DFT results

We ran DFT-PBE on Ba2BiNbO6 (P4/mmm, tetragonal) (12 GPa) and found that its a-axis lattice constant is 4.208 Å, its length of lattice vector c is 8.378 Å, its crystallographic density Dx is 7.527 g/cm^3, its mean nearest-neighbor separation is 2.213 Å, its shortest bond length from Nb to its first coordination sphere is 1.904 Å and its longest Nb bond length in the first coordination shell is 2.104 Å.

When Pb2ZrTiO6 (P4/mmm, tetragonal) (3 GPa) is calculated with SevenNet-l3i5 (machine-learned potential), the average volume per atom is 13.5 Å³ per atom.

When Cu2InAlO4 (C2/m, monoclinic) is calculated with DFT-r2SCAN (remark: doubtful), the hole effective mass (harmonic mean over directions) is 3.196 m_e.

We ran rSCAN on ScAlNb2O8 (Cm, monoclinic) (remark: doubtful) and found that its hole effective mass (harmonic mean over directions) is 4.688 m_e.

When Sc2TaVO8 (I-4) (-2% biaxial strain in the (001) plane) is calculated with DFT-PBEsol, the electron effective mass m* is 3.26 m_e.

We ran PET-OMat-S (machine-learned potential) on BaFe2TiO6 (R3, rhombohedral) and found that its isotropic shear modulus μ (Hill approximation) is 55.51 GPa, its polycrystalline Young's modulus (Hill) is 146.6 GPa, its elastic stiffness constant C11 is 254.9 GPa, its elastic stiffness constant C12 is 100.8 GPa, its elastic stiffness constant C13 is 74.42 GPa and its elastic stiffness constant C33 is 223.0 GPa.

We ran DFT-PBE on Na2BaSnO4 (P-6m2, hexagonal) (constrained to the Na2PbSnO4 lattice) and found that its average DOS within approximately ±0.2 eV of the Fermi level is 0.115 states/eV per atom.

We ran DFT-PBEsol on Sc3BiO6 (R3) (+1.5% uniaxial strain along [0001]) and found that its E_strained − E_unstrained is 1.156 meV atom⁻¹ and its stress along the uniaxial loading direction (positive for tension) is 2.220 GPa.

We ran MACE-MPA-0+D3(BJ) (machine-learned potential) on AlBN2 (Amm2, orthorhombic) (4 GPa) and found that its average volume per atom is 9.8 Å³ per atom.

We ran DFT-r2SCAN on GeSi2C2Sn (Cm, monoclinic) (uniaxial strain ∥ [010]: +1.5%, transverse dimensions constant) and found that its average DOS within approximately ±0.2 eV of the Fermi level is 0.030 states/eV per atom, its E_strained − E_unstrained is 2.396 meV atom⁻¹ and its stress along the uniaxial loading direction (positive for tension) is 3.510 GPa.

We ran SevenNet-l3i5 (machine-learned potential) on AlB2-type NbB2 (uniaxial strain ∥ [0001]: +2%, transverse dimensions constant) and found that its E_strained − E_unstrained is 4.622 meV atom⁻¹ and its stress along the uniaxial loading direction (positive for tension) is 7.655 GPa.

We ran rev-vdW-DF2 on PbAl2HfO6 (P4/mmm, tetragonal) (constrained to the BaAl2HfO6 lattice) and found that its electron effective mass m* is 0.49 m_e.

We ran HSE06@PBE on GeSiN2O (P21, monoclinic) (+3% (100) biaxial strain, out-of-plane dimension fixed) and found that its theoretical lowest direct bandgap is 4.519 eV.

When Ge7C (P3m1) is calculated with GFN1-xTB (tight binding) (remark: without LO-TO splitting), the maximum zone-center phonon frequency (no LO-TO splitting) is 509 cm⁻¹.

We ran PET-MAD-S 1.6 (machine-learned potential) on HfNbN2 (Cm, monoclinic) and found that its formation energy per atom is -1.58 eV/atom.

We ran DFT-PBEsol on Fe6GaSn (P4/mmm) and found that its average DOS within approximately ±0.2 eV of the Fermi level is 0.533 states/eV per atom, its degree of spin polarisation around EF is -66.88 % and its largest atomic spin magnetic moment is 2.320 μ_B.